amorphous multicomponent oxide with In, Ga and Zn cations in a mole ratio of 10:1:1, O atom (bonded to 2 In, 1 Ga and 1 Zn; 3.51 Å from the defect) at interstitial H (charge -1; as a hydroxyl; nearest metals Ga at 2.4 Å, In at 2.6 Å, In at 2.7 Å, In at 2.7 Å and In at 3.2 Å)
functional: r2SCAN
remark: not checked against measurements; a learned potential made the glass; metals trap two of the electrons, and in HSE06 such forms are almost never as stable as charge +1; includes a lasting rearrangement of the glass; without the cell's charged background, about 0.2 eV higher per unit of positive charge; with the core hole its sign may differ
initial-state contribution to the O 1s binding energy shift from the average over O atoms in the defect-free film: 0.33 eV
ΔE_B(O 1s, initial state) with respect to the same site in the defect-free cell: -0.21 eV

amorphous multicomponent oxide with In, Ga and Zn cations in a mole ratio of 2:1:2, O atom (neighbours Ga at 1.81 Å (which has 4 O), Zn at 2.06 Å (3 O), In at 2.44 Å (6 O), In at 2.44 Å (6 O); 3.13 Å from the defect) at an O vacancy with one H 2.1 Å away (charge -1; as H on metal; the missing O was bonded to 3 In and 1 Zn; the metals nearest to the vacant site are Zn at 1.7 Å, In at 1.7 Å, In at 2.1 Å, In at 2.6 Å and Zn at 3.6 Å)
functional: r2SCAN
remark: not checked against measurements; a learned potential made the glass; it may ionize in a larger cell; metals trap two of the electrons, and in HSE06 such forms are almost never as stable as charge +1; without the cell's charged background, about 0.2 eV higher per unit of positive charge; with the core hole its sign may differ
initial-state contribution to the O 1s binding energy shift from the average over O atoms in the defect-free film: 0.20 eV
ΔE_B(O 1s, initial state) with respect to the same site in the defect-free cell: 0.67 eV

amorphous Ga-Zn-O with Ga:Zn = 1:5, O atom (bonded to 4 Zn; 2.78 Å from the defect) at interstitial H (charge +1; as a hydroxyl; nearest metals Zn at 2.3 Å, Zn at 2.5 Å, Zn at 2.5 Å, Zn at 2.6 Å and Zn at 2.7 Å)
functional: r2SCAN
remark: not checked against measurements; a learned potential made the glass; without the cell's charged background, about 0.2 eV higher per unit of positive charge; with the core hole its sign may differ
initial-state contribution to the O 1s binding energy shift from the average over O atoms in the defect-free film: -0.26 eV
ΔE_B(O 1s, initial state) with respect to the same site in the defect-free cell: 0.17 eV

amorphous multicomponent oxide with In, Ga and Zn cations in a mole ratio of 4:1:1, O atom (bonded to 3 In and 1 Zn; 3.87 Å from the defect) at interstitial H (charge -1; as H on metal; nearest metals In at 1.8 Å, In at 3.1 Å, In at 3.4 Å, In at 3.5 Å and In at 3.5 Å)
functional: r2SCAN
remark: not checked against measurements; a learned potential made the glass; usually not the lowest form at this charge; without the cell's charged background, about 0.2 eV higher per unit of positive charge; with the core hole its sign may differ
initial-state contribution to the O 1s binding energy shift from the average over O atoms in the defect-free film: -0.11 eV
ΔE_B(O 1s, initial state) with respect to the same site in the defect-free cell: -0.06 eV

amorphous Ga-Zn-O with Ga:Zn = 2:1, O atom (bonded to 2 Ga and 1 Zn; 3.24 Å from the defect) at an O vacancy (charge +2; the missing O was bonded to 2 Ga and 1 Zn; nearest metals Ga at 1.9 Å, Ga at 2.2 Å, Zn at 2.5 Å, Ga at 3.4 Å and Ga at 3.5 Å)
functional: r2SCAN
remark: not checked against measurements; a learned potential made the glass; without the cell's charged background, about 0.2 eV higher per unit of positive charge; with the core hole its sign may differ
initial-state contribution to the O 1s binding energy shift from the average over O atoms in the defect-free film: -0.26 eV
ΔE_B(O 1s, initial state) with respect to the same site in the defect-free cell: -0.48 eV

amorphous In-Ga-O with In:Ga = 1:1, O atom (neighbours In at 2.06 Å (which has 5 O), In at 2.06 Å (5 O), In at 2.11 Å (6 O); 2.77 Å from the defect) at an O vacancy (charge 0; the missing O was bonded to 3 In and 1 Ga; nearest metals Ga at 1.5 Å, In at 2.0 Å, In at 2.4 Å, In at 2.5 Å and Ga at 3.5 Å)
functional: r2SCAN
remark: not checked against measurements; a learned potential made the glass; with the core hole its sign may differ
initial-state contribution to the O 1s binding energy shift from the average over O atoms in the defect-free film: 0.00 eV
ΔE_B(O 1s, initial state) with respect to the same site in the defect-free cell: 0.28 eV

amorphous In-Ga-O with In:Ga = 1:5, O atom (neighbours Ga at 1.85 Å (which has 4 O), Ga at 1.89 Å (4 O), In at 2.13 Å (5 O); 2.38 Å from the defect) at an O vacancy (charge +2; the missing O was bonded to 1 In and 2 Ga; nearest metals Ga at 1.9 Å, In at 2.2 Å, Ga at 2.3 Å, Ga at 3.2 Å and Ga at 3.3 Å)
functional: r2SCAN
remark: not checked against measurements; a learned potential made the glass; without the cell's charged background, about 0.2 eV higher per unit of positive charge; with the core hole its sign may differ
initial-state contribution to the O 1s binding energy shift from the average over O atoms in the defect-free film: 0.60 eV
ΔE_B(O 1s, initial state) with respect to the same site in the defect-free cell: 0.82 eV

amorphous Ga-Zn-O with Ga:Zn = 1:1, O atom (bonded to 3 Ga and 1 Zn; to 3 Ga without the defect; 3.98 Å from the defect) at an O vacancy (charge +2; the missing O was bonded to 4 Zn; nearest metals Zn at 2.3 Å, Zn at 2.5 Å, Zn at 2.7 Å, Zn at 2.7 Å and Ga at 3.3 Å)
functional: r2SCAN
remark: not checked against measurements; a learned potential made the glass; without the cell's charged background, about 0.2 eV higher per unit of positive charge; with the core hole its sign may differ
initial-state contribution to the O 1s binding energy shift from the average over O atoms in the defect-free film: 0.84 eV
ΔE_B(O 1s, initial state) with respect to the same site in the defect-free cell: 0.52 eV

amorphous multicomponent oxide with In, Ga and Zn cations in a mole ratio of 2:1:3, O atom (bonded to 1 In, 1 Ga and 2 Zn; 3.83 Å from the defect) at an O vacancy holding one H (charge +1; as H on metal; the missing O was bonded to 2 In and 2 Zn; nearest metals Zn at 1.8 Å, In at 2.0 Å, In at 2.5 Å, Zn at 2.7 Å and In at 3.5 Å)
functional: r2SCAN
remark: not checked against measurements; a learned potential made the glass; without the cell's charged background, about 0.2 eV higher per unit of positive charge; with the core hole its sign may differ
initial-state contribution to the O 1s binding energy shift from the average over O atoms in the defect-free film: 0.93 eV
ΔE_B(O 1s, initial state) with respect to the same site in the defect-free cell: -0.01 eV

amorphous multicomponent oxide with In, Ga and Zn cations in a mole ratio of 3:2:1, O atom (bonded to 2 In, 1 Ga and 1 Zn; to 2 In and 1 Ga without the defect; 2.51 Å from the defect) at interstitial H (charge -1; as H on metal; nearest metals In at 1.9 Å, In at 1.9 Å, Zn at 2.3 Å, In at 2.7 Å and Ga at 3.3 Å)
functional: r2SCAN
remark: not checked against measurements; a learned potential made the glass; usually not the lowest form at this charge; without the cell's charged background, about 0.2 eV higher per unit of positive charge; with the core hole its sign may differ
initial-state contribution to the O 1s binding energy shift from the average over O atoms in the defect-free film: 0.07 eV
ΔE_B(O 1s, initial state) with respect to the same site in the defect-free cell: -0.16 eV

amorphous multicomponent oxide with In, Ga and Zn cations in a mole ratio of 2:1:1, O atom (bonded to 2 In and 1 Ga; 3.04 Å from the defect) at an O vacancy holding one H (charge -1; as H on metal; the missing O was bonded to 1 In, 2 Ga and 1 Zn; nearest metals Ga at 1.6 Å, Ga at 1.6 Å, Zn at 2.1 Å, In at 2.1 Å and In at 3.7 Å)
functional: r2SCAN
remark: not checked against measurements; a learned potential made the glass; it may ionize in a larger cell; metals trap two of the electrons, and in HSE06 such forms are almost never as stable as charge +1; without the cell's charged background, about 0.2 eV higher per unit of positive charge; with the core hole its sign may differ
initial-state contribution to the O 1s binding energy shift from the average over O atoms in the defect-free film: -0.38 eV
ΔE_B(O 1s, initial state) with respect to the same site in the defect-free cell: 0.07 eV

low-density a-InGaZnO4 (ρ = 5.24 g/cm³), O atom (bonded to 2 In, 1 Ga and 1 Zn; to 1 In, 1 Ga and 1 Zn without the defect; 3.53 Å from the defect) at an O vacancy with one H 2.5 Å away (charge -1; as H on metal; the missing O was bonded to 1 In and 2 Zn; the metals nearest to the vacant site are Zn at 1.2 Å, In at 1.9 Å, Zn at 2.8 Å, Ga at 3.1 Å and Ga at 3.4 Å)
functional: r2SCAN
remark: not checked against measurements; a learned potential made the glass; metals trap two of the electrons, and in HSE06 such forms are almost never as stable as charge +1; without the cell's charged background, about 0.2 eV higher per unit of positive charge; with the core hole its sign may differ
initial-state contribution to the O 1s binding energy shift from the average over O atoms in the defect-free film: 0.13 eV
ΔE_B(O 1s, initial state) with respect to the same site in the defect-free cell: 0.26 eV

amorphous Ga2O3, O atom (bonded to 3 Ga; 3.46 Å from the defect) at interstitial H (charge +1; as a hydroxyl; nearest metals Ga at 2.3 Å, Ga at 2.4 Å, Ga at 2.4 Å, Ga at 2.5 Å and Ga at 2.9 Å)
functional: r2SCAN
remark: not checked against measurements; a learned potential made the glass; without the cell's charged background, about 0.2 eV higher per unit of positive charge; with the core hole its sign may differ
initial-state contribution to the O 1s binding energy shift from the average over O atoms in the defect-free film: 0.04 eV
ΔE_B(O 1s, initial state) with respect to the same site in the defect-free cell: 0.09 eV

amorphous In-Ga oxide (In:Ga = 1:2), O atom (bonded to 2 In and 1 Ga; 3.88 Å from the defect) at interstitial H (charge +1; as a hydroxyl; nearest metals Ga at 2.5 Å, In at 2.9 Å, In at 2.9 Å, Ga at 3.0 Å and Ga at 3.2 Å)
functional: r2SCAN
remark: not checked against measurements; a learned potential made the glass; the structure isn't a minimum in HSE06; without the cell's charged background, about 0.2 eV higher per unit of positive charge; with the core hole its sign may differ
initial-state contribution to the O 1s binding energy shift from the average over O atoms in the defect-free film: -0.08 eV
ΔE_B(O 1s, initial state) with respect to the same site in the defect-free cell: 0.04 eV

amorphous In-Zn oxide (In:Zn = 2:1), O atom (bonded to 3 In and 1 Zn; 3.59 Å from the defect) at an O vacancy holding two H (charge +2; as one H on metal and a hydroxyl; the missing O was bonded to 4 In; nearest metals In at 2.1 Å, In at 2.3 Å, In at 2.3 Å, In at 2.7 Å and Zn at 3.7 Å)
functional: r2SCAN
remark: not checked against measurements; a learned potential made the glass; without the cell's charged background, about 0.2 eV higher per unit of positive charge; with the core hole its sign may differ
initial-state contribution to the O 1s binding energy shift from the average over O atoms in the defect-free film: 0.22 eV
ΔE_B(O 1s, initial state) with respect to the same site in the defect-free cell: 0.01 eV

amorphous multicomponent oxide with In, Ga and Zn cations in a mole ratio of 5:1:6, O atom (bonded to 3 In and 1 Zn; 3.66 Å from the defect) at an O vacancy (charge 0; the missing O was bonded to 1 In, 1 Ga and 2 Zn; nearest metals Ga at 1.4 Å, Zn at 1.6 Å, Zn at 1.7 Å, In at 2.7 Å and Zn at 3.3 Å)
functional: r2SCAN
remark: not checked against measurements; a learned potential made the glass; with the core hole its sign may differ
initial-state contribution to the O 1s binding energy shift from the average over O atoms in the defect-free film: -0.11 eV
ΔE_B(O 1s, initial state) with respect to the same site in the defect-free cell: 0.04 eV

amorphous In-Ga-O with In:Ga = 2:1, O atom (bonded to 2 In and 1 Ga; 3.98 Å from the defect) at an O vacancy holding one H (charge +1; as H on metal; the missing O was bonded to 2 In and 2 Ga; nearest metals Ga at 1.8 Å, Ga at 2.6 Å, In at 2.7 Å, Ga at 3.5 Å and Ga at 3.5 Å)
functional: r2SCAN
remark: not checked against measurements; a learned potential made the glass; includes a lasting rearrangement of the glass; without the cell's charged background, about 0.2 eV higher per unit of positive charge; with the core hole its sign may differ
initial-state contribution to the O 1s binding energy shift from the average over O atoms in the defect-free film: -0.45 eV
ΔE_B(O 1s, initial state) with respect to the same site in the defect-free cell: 0.26 eV

amorphous In-Ga-Zn oxide (In:Ga:Zn = 5:1:3), O atom (bonded to 3 In and 1 Zn; 2.79 Å from the defect) at an O vacancy (charge +2; the missing O was bonded to 2 In and 2 Zn; nearest metals In at 2.1 Å, Zn at 2.4 Å, In at 2.5 Å, Zn at 2.7 Å and Zn at 2.9 Å)
functional: r2SCAN
remark: not checked against measurements; a learned potential made the glass; includes a lasting rearrangement of the glass; without the cell's charged background, about 0.2 eV higher per unit of positive charge; with the core hole its sign may differ
initial-state contribution to the O 1s binding energy shift from the average over O atoms in the defect-free film: 0.46 eV
ΔE_B(O 1s, initial state) with respect to the same site in the defect-free cell: 0.36 eV

amorphous In-Zn-O with In:Zn = 1:2, O atom (bonded to 1 In and 3 Zn; 3.09 Å from the defect) at an O vacancy (charge 0; the missing O was bonded to 3 In and 2 Zn; nearest metals Zn at 1.6 Å, In at 1.9 Å, In at 2.4 Å, Zn at 2.4 Å and In at 2.7 Å)
functional: r2SCAN
remark: not checked against measurements; a learned potential made the glass; includes a lasting rearrangement of the glass; with the core hole its sign may differ
initial-state contribution to the O 1s binding energy shift from the average over O atoms in the defect-free film: 0.50 eV
ΔE_B(O 1s, initial state) with respect to the same site in the defect-free cell: 0.04 eV

amorphous In-Ga-Zn oxide (In:Ga:Zn = 1:4:1), O atom (bonded to 1 In, 1 Ga and 1 Zn; 2.66 Å from the defect) at interstitial H (charge +1; as a hydroxyl; nearest metals Ga at 2.4 Å, In at 2.8 Å, Ga at 2.8 Å, Ga at 3.0 Å and In at 3.1 Å)
functional: r2SCAN
remark: not checked against measurements; a learned potential made the glass; without the cell's charged background, about 0.2 eV higher per unit of positive charge; with the core hole its sign may differ
initial-state contribution to the O 1s binding energy shift from the average over O atoms in the defect-free film: -0.23 eV
ΔE_B(O 1s, initial state) with respect to the same site in the defect-free cell: 0.19 eV

amorphous In-Zn oxide (In:Zn = 1:3), O atom (bonded to 1 In and 3 Zn; 3.33 Å from the defect) at an O vacancy with one H 3.5 Å away (charge -1; as H on metal; the missing O was bonded to 1 In and 3 Zn; the metals nearest to the vacant site are Zn at 1.5 Å, Zn at 2.0 Å, Zn at 2.1 Å, In at 2.1 Å and In at 3.5 Å)
functional: r2SCAN
remark: not checked against measurements; a learned potential made the glass; it may ionize in a larger cell; metals trap two of the electrons, and in HSE06 such forms are almost never as stable as charge +1; without the cell's charged background, about 0.2 eV higher per unit of positive charge; with the core hole its sign may differ
initial-state contribution to the O 1s binding energy shift from the average over O atoms in the defect-free film: 0.14 eV
ΔE_B(O 1s, initial state) with respect to the same site in the defect-free cell: 0.23 eV

amorphous In-Zn oxide (In:Zn = 5:1), O atom (bonded to 4 In; 3.38 Å from the defect) (the lower in shift of 2 such) at interstitial H (charge +1; as a hydroxyl; nearest metals Zn at 2.4 Å, In at 2.6 Å, In at 2.7 Å, In at 3.0 Å and In at 3.1 Å)
functional: r2SCAN
remark: not checked against measurements; a learned potential made the glass; without the cell's charged background, about 0.2 eV higher per unit of positive charge; with the core hole its sign may differ
initial-state contribution to the O 1s binding energy shift from the average over O atoms in the defect-free film: 0.14 eV
ΔE_B(O 1s, initial state) with respect to the same site in the defect-free cell: 0.06 eV

amorphous multicomponent oxide with In, Ga and Zn cations in a mole ratio of 1:1:2, O atom (bonded to 3 In and 1 Zn; 3.14 Å from the defect) at interstitial H (charge -1; as H on metal; nearest metals Ga at 1.7 Å, Zn at 2.2 Å, In at 2.2 Å, Zn at 2.8 Å and In at 3.1 Å)
functional: r2SCAN
remark: not checked against measurements; a learned potential made the glass; usually not the lowest form at this charge; without the cell's charged background, about 0.2 eV higher per unit of positive charge; with the core hole its sign may differ
initial-state contribution to the O 1s binding energy shift from the average over O atoms in the defect-free film: 0.34 eV
ΔE_B(O 1s, initial state) with respect to the same site in the defect-free cell: 0.01 eV

amorphous Ga-Zn-O with Ga:Zn = 5:1, O atom (bonded to 2 Ga and 1 Zn; 2.92 Å from the defect) at interstitial H (charge +1; as a hydroxyl; nearest metals Ga at 2.4 Å, Ga at 2.4 Å, Ga at 2.5 Å, Ga at 2.9 Å and Zn at 3.1 Å)
functional: r2SCAN
remark: not checked against measurements; a learned potential made the glass; without the cell's charged background, about 0.2 eV higher per unit of positive charge; with the core hole its sign may differ
initial-state contribution to the O 1s binding energy shift from the average over O atoms in the defect-free film: -0.59 eV
ΔE_B(O 1s, initial state) with respect to the same site in the defect-free cell: -0.05 eV